Simulation summary

TiMoS₃Se (P3m1), +2.25% [112̄0] uniaxial strain / rVV10 / lowest optical phonon frequency at Γ (imaginary shown as negative) 25.20 cm^-1
Cs₂KLuCl₆ (Fm3̄m) / r2SCAN0 / calculated Eg^dir 7.686 eV